Calculations on a LaYGa<sub>2</sub>Al<sub>2</sub>(11-20) slab (P-3m1) (6.4 Å slab) with DFT-HSE06 (remark: doubtful: it includes the strain energy of another functional's geometry) yield a surface energy γ of 1.3 J m-2.

Calculations on a Sc<sub>5</sub>SiSe<sub>4</sub>(100) slab (I4/m) (8.6 Å slab) with DFT-HSE06 (remark: doubtful: it includes the strain energy of another functional's geometry) yield a surface energy γ of 0.9 J m-2.

Calculations on the (010) surface of PtPdSi2 (P21/m) (5.3 Å film) with DFT-PBEsol yield a surface energy γ of 1.7 J m-2.

With DFT-r2SCAN, we obtain for a CrPd<sub>2</sub>Au<sub>6</sub>(010) slab (C2/m) (6.0 Å slab) (remark: not the ground state) a surface energy γ of 1.3 J m-2.

Calculations on the (100) surface of WNi3 (I4/mmm) (3.5 Å film) with DFT-r2SCAN yield a surface energy γ of 2.9 J m-2.

Calculations on the (11-20) surface of CoPt2Cu (R3m) (5.3 Å film) with EAM (force field) yield a surface energy γ of 2.4 J m-2.

With DFT-PBEsol, we obtain for a NbPtSi(001) slab (Pnma) (3.7 Å slab) a surface energy γ of 2.3 J m-2.

With DFT-PBEsol, we obtain for an YScPd<sub>2</sub>Ga<sub>2</sub>(11-20) slab (P-3m1) (6.6 Å slab) a surface energy γ of 1.7 J m-2.